With rev-vdW-DF2//r2SCAN+rVV10, we obtain for MoO2Cl2 adsorbed on a full inhibitor layer of aniline (bound by aniline → C6H6N* + ½ H2; 2.6 per nm²) on pristine Mo(110) (1.54 nm² surface unit cell) (remark: not checked against measurements; the adsorbed precursor is ionized, so this holds only at about one per cell) a molecular adsorption energy (negative if bound) of -0.97 eV.

Calculations on (cyclopentadienyl)tris(dimethylamido)hafnium adsorbed on a full inhibitor layer of 1-hexyne (bound by BuCCH → C6H9* + ½ H2; 5.4 per nm²), less one molecule per cell, on pristine W(110) (1.48 nm² surface unit cell) with optB88-vdW//r2SCAN+rVV10 (remark: not checked against measurements) yield a molecular adsorption energy (negative if bound) of -0.82 eV.

With r2SCAN+rVV10, we obtain for 3-hexyne adsorbed on (3 NH<sub>2</sub> + 1 NH<sub>3</sub>) per 4 top Al atoms on AlN(0001) (1.00 nm² surface unit cell) (remark: not checked against measurements; the polar slab has an unscreened field) a molecular adsorption energy (negative if bound) of -0.55 eV.

With optB88-vdW//r2SCAN+rVV10, we obtain for pentakis(dimethylamido)tantalum adsorbed on a full inhibitor layer of acetylacetone (enol) (bound by Hacac → C5H7O2* + ½ H2; 2.7 per nm²) on pristine Cu(111) (1.48 nm² surface unit cell) (remark: not checked against measurements) a molecular adsorption energy (negative if bound) of -0.88 eV.